Simulation summary

formula  symmetry  functional  result
Ti₃CoAl₃Si₂  P6̄2m  r²SCAN  electronic DOS at the Fermi energy 0.52 per eV per atom
LaGeSi  Immm  r²SCAN  unscreened Drude plasma energy 4.78 eV; lowest unscreened intraband plasma energy over electric-field directions 3.32 eV; lowest plasmon excitation energy 13.75 eV; plasmonic quality factor −ε1/ε2 at 633 nm 0.24; absorptance averaged over the solar spectrum in the opaque limit 41 %; visible transmittance T_vis at a film thickness of 10 nm 27 %